DFT results

inverse perovskite Ti3InN | r²SCAN+rVV10 | E_form: -1.0 eV/atom
In2GaAlAs4 in Amm2 | r²SCAN | E_form: -0.4 eV/atom
CsBiF4 in No. 123 | SCAN | E_form: -2.7 eV/atom
TiAl4 in No. 139 | PET-OMAD-S (machine-learned potential) | E_form: -0.2 eV/atom